DFT results

At the DFT-HSE06 level, rhombohedral yttrium gold sulfide (YAuS$_2$) [R$\bar{3}$m] shows a computed E$_g$^dir of 3.57 eV and a computed electronic band gap E$_g$ with SOC included of 2.65 eV. At the DFT-r2SCAN level, hexagonal barium beryllium oxide (BaBe$_3$O$_4$) [P$\bar{6}$2c] shows an average volume per atom of 10.8 Å3/atom. According to DFT-r2SCAN, Mg5Al6O14 [P1] has a computed band gap of 5.50 eV. According to r2SCAN+DMFT at 600 K with J = 1.4 eV and a fixed double counting, rhombohedral Hf-Co-Ni compound Hf$_2$Co$_3$Ni [R$\bar{3}$m] (j: 1.4, double counting: fixed, bands: r2scan, kelvin: 600) has a relative change in resistivity for a tenfold reduction in the assumed scattering rate of 68 %.